DFT results

formula, symmetry, case, method, remark, result
a-InGaO (In:Ga = 3:1), -, "In atom (neighbours O at 2.07, 2.11, 2.15, 2.18, 2.26 and 2.40 Å; nearest metal In at 3.16 Å; 3.19 Å from the defect) at interstitial H (charge +1; as a hydroxyl; nearest metals In at 2.5 Å, In at 2.7 Å, In at 2.9 Å, In at 3.2 Å and In at 3.3 Å)", r²SCAN ΔSCF, "not checked against measurements; a learned potential made the glass; without the cell's charged background, about 0.2 eV higher per unit of positive charge", In 3d core-level shift (CLS) from the mean In binding energy in the pristine film 0.10 eV
zinc-blende InP, F-43m, "Mg on In's site next to P on In's site, charge +1, atom: In with 4 P at 2.54 to 2.67 Å, 4.1 Å from the defect", HSE06 ΔSCF on r²SCAN geometries, "such values missed their lab check, which had only other elements; one k-point can split like atoms by about 0.3 eV", In 3d core-level binding energy shift from the defect-free crystal 0.42 eV
a-InGaO (In:Ga = 2:1), -, "In atom (with a share of the trapped electrons; neighbours O at 2.13, 2.17, 2.24 and 2.40 Å; nearest metal Ga at 2.99 Å; 4.08 Å from the defect) at interstitial H (charge -1; as a hydroxyl; nearest metals In at 2.4 Å, In at 2.5 Å, In at 2.5 Å, In at 2.9 Å and Ga at 3.2 Å)", LAK ΔSCF on r²SCAN geometries, "not checked against measurements; a learned potential made the glass; it may ionize in a larger cell; metals trap two of the electrons, and in HSE06 such forms are almost never as stable as charge +1; includes a lasting rearrangement of the glass; without the cell's charged background, about 0.2 eV higher per unit of positive charge", In 3d core-level shift (CLS) from the mean In binding energy in the pristine film -0.89 eV
a-InZnO (In:Zn = 2:1), -, "In atom (neighbours O at 2.01, 2.10, 2.11 and 2.13 Å; nearest metal In at 3.19 Å; 2.47 Å from the defect) at an O vacancy (charge +2; the missing O was bonded to 4 In; nearest metals In at 2.3 Å, In at 2.4 Å, In at 2.5 Å, In at 2.8 Å and Zn at 3.4 Å)", HSE06 ΔSCF on r²SCAN geometries, "not checked against measurements; a learned potential made the glass; without the cell's charged background, about 0.2 eV higher per unit of positive charge", In 3d core-level shift (CLS) from the mean In binding energy in the pristine film 0.72 eV